DFT-HSE06 gives KBaP (space group F-43m) a calculated band gap of 1.79 eV.